First-principles data

HSE06+D3(BJ) run on TaNTe (P4/nmm), in the unit cell of UNTe finished: calculated band gap Eg = 0.0 eV
HSE06 run on TiRh3 (P63/mmc) finished: density of states N(E) averaged over approximately EF ± 0.2 eV = 0.551 states/eV per atom
PBEsol run on Au2SbSe (R-3m) finished: calculated band gap Eg = 0.0 eV
PET-MAD-S 1.6 (machine-learned potential) run on Y2ZrIr3 intermetallic (P4/mmm) finished: V/N = 19 Å3/atom
PBEsol run on RhLi7 intermetallic (Fm-3m) finished: a-axis lattice constant = 7.857 Å, mass per unit volume = 2.074 g/cm³, mean distance to the closest neighbouring atom = 2.778 Å
HSE03 run on Ag5Pd3 intermetallic (P2/m), in the unit cell of Ag5Cu3 finished: density of states N(E) averaged over approximately EF ± 0.2 eV = 0.268 states/eV per atom
SevenNet-0 (machine-learned potential) run on ordered Ge0.5Sn0.5S0.25Te0.75 (P4/mmm) finished: V/N = 28 Å3/atom
MS2 run on Al3AsS3 (Cm) (remark: doubtful: it includes the strain energy of another functional's geometry) finished: ΔHf = -1.0 eV atom⁻¹
r²SCAN run on PdNiAu6 intermetallic (I4/mmm), (001) biaxial strain, ε = -2% finished: a-axis lattice constant = 4.018 Å, length of lattice vector c = 16.16 Å, mass per unit volume = 17.14 g/cm³, mean distance to the closest neighbouring atom = 2.776 Å, smallest first-neighbour distance of gold = 2.754 Å, longest center-to-vertex distance in the Au coordination polyhedron = 2.957 Å
PBEsol run on BaSnHf2O6 (barium tin hafnium oxide) (Fm-3m) finished: V/N = 14 Å3/atom
PBEsol run on BaPbHgO2Cl2 (Cm) finished: B0 = 37 GPa
WC run on B3AlAs4 (Amm2) finished: calculated band gap Eg = 0.4 eV
PET-OMAD-S (machine-learned potential) run on Ba3Au4In2 intermetallic (C2/m) finished: polycrystalline shear modulus in the Voigt-Reuss-Hill approximation = 15.11 GPa, Hill-averaged Young's modulus = 40.88 GPa, Poisson's ratio (Hill) = 0.353, aggregate compressional wave velocity VP = 2.666 km/s, transverse elastic wave velocity in the polycrystal = 1.270 km/s, elastic Debye temperature θD = 139.8 K
N12 run on LaPt2Zn2 intermetallic (I4/mmm) finished: B0 = 112 GPa
PBEsol run on MgSc2Zr intermetallic (P4/mmm) finished: density of states N(E) averaged over approximately EF ± 0.2 eV = 1.152 states/eV per atom, average electron speed at the Fermi level = 2.285 10⁵ m/s
r²SCAN run on CaCoPd2Ga4 intermetallic (R-3m) finished: density of states N(E) averaged over approximately EF ± 0.2 eV = 0.333 states/eV per atom, spin polarisation near the Fermi level = -5.87 %, largest local spin magnetic moment μ_spin = 1.229 μ_B
PET-OMAD-S (machine-learned potential) run on NaBaP (sodium barium phosphide) (F-43m) finished: ΔHf = -0.7 eV atom⁻¹
r²SCAN run on LaY2Fe9 intermetallic (R-3m) finished: density of states N(E) averaged over approximately EF ± 0.4 eV = 0.773 states/eV per atom, spin polarisation near the Fermi level = -58.09 %, largest local spin magnetic moment μ_spin = 2.564 μ_B
HSE06 run on FrCrS2 (francium chromium sulfide) (R-3m) finished: magnetization M = 0.8 μB/atom
WC run on B11 TiAg (P4/nmm) finished: density of states N(E) averaged over approximately EF ± 0.2 eV = 0.564 states/eV per atom
PET-OMat-S (machine-learned potential) run on Hg2PbSiAs4 (I-42m) finished: polycrystalline shear modulus in the Voigt-Reuss-Hill approximation = 19.17 GPa, Hill-averaged Young's modulus = 51.03 GPa, elastic stiffness coefficient c11 = 67.94 GPa, elastic stiffness coefficient c12 = 43.16 GPa, elastic stiffness coefficient c13 = 41.18 GPa, elastic stiffness coefficient c33 = 65.61 GPa
r²SCAN run on AgAlSiO4 (I-4) (remark: without LO-TO splitting) finished: highest-frequency Γ mode without LO–TO splitting = 985 1/cm
HSE06 run on B2PSb (Pmc21) finished: calculated band gap Eg = 0.9 eV
r²SCAN run on Co2Cu5Ni5 intermetallic (C2/m), (001) biaxial strain, ε = +0.75% finished: V/N = 11 Å3/atom
HSE06 run on CuCdGaS3 (copper cadmium gallium sulfide) (Cc), P1 ordering, 71% unlike pairs finished: ΔHf = -0.7 eV atom⁻¹
PBEsol run on CrPd2Ag (P4/mmm) finished: density of states N(E) averaged over approximately EF ± 0.2 eV = 0.808 states/eV per atom, average electron speed at the Fermi level = 3.128 10⁵ m/s, spin polarisation near the Fermi level = 72.43 %, polycrystalline shear modulus in the Voigt-Reuss-Hill approximation = 71.30 GPa, Hill-averaged Young's modulus = 186.4 GPa, elastic stiffness coefficient c11 = 228.7 GPa
M05 run on C6H16I2N2Pd (C2/c), under an applied pressure of 2 GPa finished: calculated Eg (direct) = 3.508 eV
r²SCAN run on Sc4LiAg3 intermetallic (P4/mmm) finished: mass per unit volume = 5.253 g/cm³, mean distance to the closest neighbouring atom = 2.951 Å, a-axis lattice constant = 3.428 Å, length of lattice vector c = 13.73 Å, Li-site bond length averaged over the 8 nearest neighbours = 3.008 Å
PBEsol run on ilmenite-type ZnGeO3 (R-3), -0.75% biaxial strain in the (11-20) plane finished: V/N = 10 Å3/atom
PBEsol run on Cr2MoVN4 (P3m1), P3m1 order with 9% unlike pairs finished: density of states N(E) averaged over approximately EF ± 0.4 eV = 0.570 states/eV per atom, energy per atom referenced to the P-6m2-ordered phase with 18% unlike pairs = 19.20 meV atom⁻¹
HSE06 run on rutile VO2 (P4_2/mnm), [001]–[100] shear strain: +4.5% finished: magnetization M = 0.3 μB/atom
PBEsol run on Li3NbS2Se2 (Cmm2), (100) biaxial strain, ε = +0.8% finished: V/N = 29 Å3/atom